trigonal RuNi (P3̄m1); DFT (PBE); volume 12.6 Å³/atom
In5PAs4 (R3m); DFT (PBEsol); volume 27.6 Å³/atom
cubic CoTiAl (F4̄3m); DFT (PBEsol); volume 16.1 Å³/atom
SnSiO4 (Cmmm), +2.4% biaxial strain in the (001) plane; PET-OMAD-S (machine-learned potential); volume 10.3 Å³/atom
trigonal Bi₂SbSe₃ (P3m1); PBE+D3(BJ); volume 28.4 Å³/atom
tetragonal ordered Al₀.₅In₀.₅Sb (P4̄m2); DFT (LDA); volume 30.6 Å³/atom
trigonal MgCd₂ZnS₄ (P3m1); DFT (PBEsol); volume 22.8 Å³/atom
hexagonal WSeTe (P6̄m2); PBE+D3(BJ); volume 22.0 Å³/atom
rhombohedral Hf₇CN₆ (R3̄m), +2% (0001) biaxial strain; DFT (r2SCAN); volume 11.9 Å³/atom
tetragonal GeYSbSe₄ (I4̄m2); DFT (PBE); volume 27.1 Å³/atom
monoclinic In₂ScAlN₄ (Pm); PET-OMAD-S (machine-learned potential); volume 13.8 Å³/atom
orthorhombic ordered Ta₀.₅Nb₀.₅P (Imm2), +2% (100) biaxial strain; WC; volume 16.0 Å³/atom